TS of the protolysis SnCl₂(g) + PH₃(g) → Sn(PH₂)Cl(g) + HCl(g), singlet-state reaction
functional: ωB97X-D3(BJ)
Sn···Cl separation in the bond undergoing cleavage: 2.74 Å
Mayer bond order for the Sn-Cl bond being cleaved: 0.43
H···P separation in the bond undergoing cleavage: 1.81 Å
Mayer bond order for the H-P bond being cleaved: 0.37
Sn···P separation in the nascent bond: 2.58 Å
MBO(Sn···P) for the bond being formed: 0.81